Within ωB97X-D3(BJ), gaseous MnF2⁺ (quintet, cation of: manganese difluoride) is found to have a harmonic wavenumber of normal mode 1 of 3 in order of increasing frequency of 208 1/cm, a harmonic wavenumber of normal mode 2 of 3 in order of increasing frequency of 810 1/cm and a harmonic wavenumber of normal mode 3 of 3 in order of increasing frequency of 829 1/cm.